* reaction Mo(N(CH3)2)4* + H* → Mo(N(CH3)2)3* + HN(CH3)2* on Mo(110) precovered with 4.6 H per nm², supercell area of 1.75 nm²: rev-vdW-DF2 (remark: this method missed its lab check on clean surfaces' barriers; the clean surface's cell may differ in width) difference in gas-referenced transition-state energy between the covered and clean surfaces (covered − clean) 0.05 eV